DFT results

derived from AMSET without the carriers' screening of phonons (r²SCAN's bands fitted to HSE06's, with spin-orbit coupling), and from the phonons' Boltzmann equation (r²SCAN) predicts that tetragonal AgAlGeSe4 (space group I-4) has a peak figure of merit with holes at 600 K for the lattice scaled from 300 K of 0.68.
derived from AMSET without the carriers' screening of phonons (r²SCAN's bands fitted to HSE06's, with spin-orbit coupling), and from the phonons' Boltzmann equation (r²SCAN) predicts that Cu2HgSiS4 (space group Pmn21) has a peak figure of merit with holes at 600 K for the lattice scaled from 300 K of 0.56.
derived from AMSET without the carriers' screening of phonons (r²SCAN's bands fitted to HSE06's, with spin-orbit coupling), and from the phonons' Boltzmann equation (r²SCAN+rVV10) predicts that monoclinic BaS4Sn3 (space group Pm) has a peak figure of merit with holes at 600 K for the lattice scaled from 300 K of 0.372.
derived from AMSET without the carriers' screening of phonons (r²SCAN's bands fitted to HSE06's, with spin-orbit coupling), and from the phonons' Boltzmann equation (r²SCAN+rVV10) gives orthorhombic Na2O2Pd (space group Immm) a peak figure of merit with holes at 600 K for the lattice scaled from 300 K of 0.0326.
derived from AMSET without the carriers' screening of phonons (r²SCAN's bands fitted to HSE06's, with spin-orbit coupling), and from the phonons' Boltzmann equation (r²SCAN) gives ZnGaPS (space group R3m) a peak figure of merit with holes at 600 K for the lattice scaled from 300 K of 0.066.
derived from AMSET without the carriers' screening of phonons (r²SCAN's bands fitted to HSE06's, with spin-orbit coupling), and from the phonons' Boltzmann equation (r²SCAN) predicts that ScNbNi2Sn2 (space group R3m) has a peak figure of merit with holes at 600 K for the lattice scaled from 300 K of 0.414.
derived from AMSET without the carriers' screening of phonons (r²SCAN's bands fitted to HSE06's, with spin-orbit coupling), and from the phonons' Boltzmann equation (r²SCAN) gives orthorhombic Cu2S3Si (space group Cmc21) a peak figure of merit with holes at 600 K for the lattice scaled from 300 K of 0.276.
derived from AMSET without the carriers' screening of phonons (r²SCAN's bands fitted to HSE06's, with spin-orbit coupling), and from the phonons' Boltzmann equation (r²SCAN+rVV10) predicts that orthorhombic Hg2MgS3 (space group Imm2) has a peak figure of merit with holes at 600 K for the lattice scaled from 300 K of 0.68.
derived from AMSET without the carriers' screening of phonons (r²SCAN's bands fitted to HSE06's, with spin-orbit coupling), and from the phonons' Boltzmann equation (r²SCAN) predicts that chalcopyrite AgGaSe2 (space group I-42d) has a peak figure of merit with holes at 600 K for the lattice scaled from 300 K of 0.744.
derived from AMSET without the carriers' screening of phonons (r²SCAN's bands fitted to HSE06's, with spin-orbit coupling), and from the phonons' Boltzmann equation (r²SCAN) gives zinc-blende BePo (space group F-43m) a peak figure of merit with holes at 600 K for the lattice scaled from 300 K of 0.066.
derived from AMSET without the carriers' screening of phonons (r²SCAN's bands fitted to HSE06's, with spin-orbit coupling), and from the phonons' Boltzmann equation (r²SCAN) gives ilmenite BiNaO3 a peak figure of merit with holes at 600 K for the lattice scaled from 300 K of 0.0306.
derived from AMSET without the carriers' screening of phonons (r²SCAN's bands fitted to HSE06's, with spin-orbit coupling), and from the phonons' Boltzmann equation (r²SCAN+rVV10) predicts that HgZn3Se4 (space group Pmn21) has a peak figure of merit with holes at 600 K for the lattice scaled from 300 K of 0.262.
derived from AMSET without the carriers' screening of phonons (r²SCAN's bands fitted to HSE06's, with spin-orbit coupling), and from the phonons' Boltzmann equation (r²SCAN+rVV10) predicts that rhombohedral ordered Cd0.8Zn0.2Se (space group R3m) has a peak figure of merit with holes at 600 K for the lattice scaled from 300 K of 0.183.
derived from AMSET without the carriers' screening of phonons (r²SCAN's bands fitted to HSE06's, with spin-orbit coupling), and from the phonons' Boltzmann equation (r²SCAN) gives trigonal CdNa2STe (space group P3m1) a peak figure of merit with holes at 600 K for the lattice scaled from 300 K of 0.297.
derived from AMSET without the carriers' screening of phonons (r²SCAN's bands fitted to HSE06's, with spin-orbit coupling), and from the phonons' Boltzmann equation (r²SCAN+rVV10) gives orthorhombic CsLaTe3Zn (space group Cmcm) a peak figure of merit with holes at 600 K for the lattice scaled from 300 K of 0.308.
derived from AMSET without the carriers' screening of phonons (r²SCAN's bands fitted to HSE06's, with spin-orbit coupling), and from the phonons' Boltzmann equation (r²SCAN+rVV10) gives monoclinic CdMg2Te3 (space group Cc) a peak figure of merit with holes at 600 K for the lattice scaled from 300 K of 0.236.
derived from AMSET without the carriers' screening of phonons (r²SCAN's bands fitted to HSE06's, with spin-orbit coupling), and from the phonons' Boltzmann equation (r²SCAN) gives orthorhombic Cu2S4SiZn a peak figure of merit with holes at 600 K for the lattice scaled from 300 K of 0.121.
derived from AMSET without the carriers' screening of phonons (r²SCAN's bands fitted to HSE06's, with spin-orbit coupling), and from the phonons' Boltzmann equation (r²SCAN) gives tetragonal AlCu2InS4 (space group I-4) a peak figure of merit with holes at 600 K for the lattice scaled from 300 K of 0.36.
derived from AMSET without the carriers' screening of phonons (r²SCAN's bands fitted to HSE06's, with spin-orbit coupling), and from the phonons' Boltzmann equation (r²SCAN+rVV10) gives orthorhombic ordered Ga0.2Al0.8Sb (space group Imm2) a peak figure of merit with holes at 600 K for the lattice scaled from 300 K of 0.12.
derived from AMSET without the carriers' screening of phonons (r²SCAN's bands fitted to HSE06's, with spin-orbit coupling), and from the phonons' Boltzmann equation (r²SCAN) gives tetragonal As4CdMgSi2 (space group I-4) a peak figure of merit with holes at 600 K for the lattice scaled from 300 K of 0.241.
derived from AMSET without the carriers' screening of phonons (r²SCAN's bands fitted to HSE06's, with spin-orbit coupling), and from the phonons' Boltzmann equation (r²SCAN+rVV10) gives CaI2 (space group P-3m1) a peak figure of merit with holes at 600 K for the lattice scaled from 300 K of 0.13.
derived from AMSET without the carriers' screening of phonons (r²SCAN's bands fitted to HSE06's, with spin-orbit coupling), and from the phonons' Boltzmann equation (r²SCAN) predicts that orthorhombic AlGa2N3 (space group Cmc21) (temperature: 600, bands: hse06, carriers: holes, doping: 19) has a peak figure of merit with holes at 600 K for the lattice scaled from 300 K of 0.0116.
derived from AMSET without the carriers' screening of phonons (r²SCAN's bands fitted to HSE06's, with spin-orbit coupling), and from the phonons' Boltzmann equation (r²SCAN) gives CuPt-ordered Ga0.5Al0.5As a peak figure of merit with holes at 600 K for the lattice scaled from 300 K of 0.085.
derived from AMSET without the carriers' screening of phonons (r²SCAN's bands fitted to HSE06's, with spin-orbit coupling), and from the phonons' Boltzmann equation (r²SCAN) gives triclinic Cu2S2Se2SiZn (space group P1) (temperature: 300) a peak figure of merit with holes at 600 K for the lattice scaled from 300 K of 0.299.